With r2SCAN+rVV10, we obtain for the reaction Si-H + HCl → Si-Cl + H2 of one molecule with one Si-H bond in hydrogenated amorphous SiCN with 21 atomic percent hydrogen (simulated as Si46N32C26H28) (at one 1.49 Å bond picked for a low transition state, with the attacked Si bonded to 1 H and 3 C, and the leaving H to 1 Si, with the molecule beside it, before it reacts) (remark: the glass is a bond-switching model) a distance from the attacked Si to the leaving H of 1.49 Å, a distance from the attacked Si to the molecule's Cl of 3.90 Å, a distance from the molecule's Cl to the transferred H of 1.33 Å and a distance from the leaving H to the transferred H of 1.24 Å.